Q: What does MACE-MPA-0 (machine-learned potential) give for Zn3Mg3S2Se4 (Cm) (+1% uniaxial strain along [010])?
A: The min. optical phonon freq. at Γ (imag. as negative) is 51.63 cm⁻¹.

Q: What does r²SCAN give for Al3AgAs2Se2 (P-4m2) (remark: without LO-TO splitting)?
A: The ω_max(Γ) is 404 cm⁻¹.

Q: What does rMS-RPBEl give for AlTiSr2O6 (Fm-3m)?
A: The ΔHf is -2.76 eV per atom.

Q: What does PBEsol give for Pd3NiRu4Si4 (I-42m)?
A: The crystallographic density Dx is 9.237 g/cm³, the mean nearest-neighbour distance is 2.351 angstrom, the a is 5.086 angstrom, the lattice constant c is 12.43 angstrom and the first-shell ⟨d⟩ at the Ru site is 2.297 angstrom.

Task: estimate the MACE-MPA-0 (machine-learned potential) result for ordered Hf0.25Ti0.75Zn (I4/mmm).
Answer: ΔHf -0.18 eV per atom

Task: estimate the PET-MAD-S 1.6 (machine-learned potential) result for AlScCu2S3Se (P1).
Answer: ΔHf -1.12 eV per atom

Task: estimate the HSE06 result for GaIn5As6 (P-4m2).
Answer: computed bandgap energy 0.50 eV

Q: What does LDA give for PbSr4Te3Se2 (Cm) (remark: doubtful: it includes the strain energy of another functional's geometry)?
A: The ΔHf is -1.57 eV per atom.